| compound | case | method | remark | result |
|---|---|---|---|---|
| clean Ru(0001) surface | surface Ru atom (bonded to 9 Ru, and to Cl of the adsorbate; level with the adsorbate-free surface's top heavy atom; one of 6 alike) beside the adsorbed product of the step MoO2Cl* → MoO2* + Cl* (earlier: MoO2Cl2 dissociates at its bond to Cl), areal coverage of 0.99 per square nanometer | r²SCAN on r²SCAN+rVV10 geometries | the product may have lower forms | Bader charge of Ru (ground state) 0.09 e; Bader charge of Ru (with the core hole, counting its charge) -0.20 e; range of the initial-state Ru 3d5/2 shifts over the like atoms (highest less lowest) 0.06 eV |
| bare RuAl (110) substrate | surface Ru atom (bonded to 6 Al and 4 Ru, and to N of the adsorbate; 0.1 Å above the adsorbate-free surface's top heavy atom) beside intact adsorbed pyridine, areal coverage of 1.00 per square nanometer | r²SCAN on r²SCAN+rVV10 geometries | - | Bader charge of Ru (ground state) -1.32 e; Bader charge of Ru (with the core hole, counting its charge) -1.22 e |